GeSi2O6 (space group C222), +1.6% biaxial strain in the (001) plane, other dimensions held by rigid-ion Morse (force field) → strain-induced change in total energy 6.254 meV atom⁻¹, average in-plane stress (σxx + σyy)/2 (tensile > 0) 4.099 GPa
Ag2CdGeTe4 (space group I-42m), uniaxial strain ε = -1.5% along [100] by PET-OMAD-S (machine-learned potential) → strain-induced change in total energy 0.594 meV atom⁻¹, uniaxial stress (tension positive) -0.397 GPa
AgNi2IO6 (space group R3), +2% (0001) biaxial strain, out-of-plane dimension fixed by PET-OMat-S (machine-learned potential) (remark: not the ground state) → strain-induced change in total energy 8.658 meV atom⁻¹, average in-plane stress (σxx + σyy)/2 (tensile > 0) 5.550 GPa
ordered Mg0.5Zn0.25Hg0.25Se (space group Cm), uniaxial strain ε = -2% along [100] by r2SCAN → strain-induced change in total energy 2.240 meV atom⁻¹, uniaxial stress (tension positive) -1.330 GPa
SrScAg2Ga2 (space group P-3m1), +1.5% uniaxial strain along [0001] by SevenNet-0 (machine-learned potential) → strain-induced change in total energy 0.687 meV atom⁻¹, uniaxial stress (tension positive) 0.630 GPa
Pt2CoRu5Al8 (space group I4/mmm), -1% (100) biaxial strain by CHGNet 0.3.0 (machine-learned potential) → strain-induced change in total energy 1.845 meV atom⁻¹, average in-plane stress (σxx + σyy)/2 (tensile > 0) -2.168 GPa
ordered Ge0.5Si0.5O2 (space group P-42_1m), +1.6% (100) biaxial strain, out-of-plane dimension fixed by rigid-ion Morse (force field) → strain-induced change in total energy 9.993 meV atom⁻¹, average in-plane stress (σxx + σyy)/2 (tensile > 0) 10.87 GPa
germanium tetrafluoride (GeF4) (space group C2/c), +3% (010) biaxial strain, out-of-plane dimension fixed by r2SCAN+D3(BJ) → strain-induced change in total energy 2.050 meV atom⁻¹, average in-plane stress (σxx + σyy)/2 (tensile > 0) 0.698 GPa
NpAlGa (space group P6/mmm), +1.2% (0001) biaxial strain by PET-OMat-S (machine-learned potential) → strain-induced change in total energy 2.481 meV atom⁻¹, average in-plane stress (σxx + σyy)/2 (tensile > 0) 1.747 GPa
Sr2Zn2As3 (space group C2/m), -3.6% (001) biaxial strain, out-of-plane dimension fixed by N12 → strain-induced change in total energy 27.70 meV atom⁻¹, average in-plane stress (σxx + σyy)/2 (tensile > 0) -5.510 GPa
Ru2Ir9Co (space group P4/mmm), +2.4% (001) biaxial strain, out-of-plane dimension fixed by PET-OMat-S (machine-learned potential) → strain-induced change in total energy 33.25 meV atom⁻¹, average in-plane stress (σxx + σyy)/2 (tensile > 0) 15.03 GPa
HfPt2Se4Te2 (space group Cm), +1% biaxial strain in the (001) plane by r2SCAN+D3(BJ) → strain-induced change in total energy 1.845 meV atom⁻¹, average in-plane stress (σxx + σyy)/2 (tensile > 0) 1.243 GPa